DFT results

When NpNi2Si2 (I4/mmm) is calculated with r²SCAN (remark: doubtful: the cell isn't fully relaxed), the net spin moment is 0.02 Bohr magnetons per atom.

We ran PET-OMat-S (machine-learned potential) on tetragonal Ag2PdAuSn2 (P4/nmm, no. 129) and found that its elastic stiffness coefficient c44 is 8.66 GPa, its ν_VRH is 0.415, its polycrystalline longitudinal elastic wave velocity v_l is 3.105 km s⁻¹, its isotropic aggregate V_S is 1.181 km s⁻¹ and its Debye temperature derived from elastic moduli is 146.7 K.

We ran r²SCAN on orthorhombic Ti2MoGe6 (C222, no. 21) (biaxial ε_∥ = +0.5%, (001) plane) and found that its V/N is 15.6 Å3/atom.

When rhombohedral MgNb2Pt4Zn (R-3m, no. 166) is calculated with r2SCAN+SOC, the E_f is -0.56 eV/atom.

When hexagonal CsEuTe2 (P63/mmc, no. 194) (-1.2% uniaxial strain parallel to [0001]) is calculated with r²SCAN, the V/N is 42.5 Å3/atom.

We ran PBEsol on U2Ni2In (P4/mbm) (+2.4% biaxial strain in the (001) plane) and found that its net spin moment is 0.46 Bohr magnetons per atom.

When orthorhombic FeCu2 (Fmmm, no. 69) (biaxial ε_∥ = +1.5%, (001) plane) is calculated with PBEsol (remark: not the ground state), the V/N is 11.3 Å3/atom.

When monoclinic Ag4Fe2Sn2Se7S (Pm, no. 6) (P = 4 GPa) is calculated with HSE06, the calculated band gap E_g is 1.27 eV.

When TbPtSb (F-43m) is calculated with r²SCAN, the V/N is 23.9 Å3/atom.

When Ba3CaRu2Se9 (P-3m1) is calculated with SCAN (remark: doubtful: it includes the strain energy of another functional's geometry), the E_f is -1.07 eV/atom.

When tetragonal TiZnCd2 (P4/mmm, no. 123) (lattice parameters set to TiZnIn2 values) is calculated with HSE03, the net spin moment is 0.51 Bohr magnetons per atom.

When CaLaMn4Ge4 (P4/mmm) is calculated with HSE06, the net spin moment is 1.66 Bohr magnetons per atom.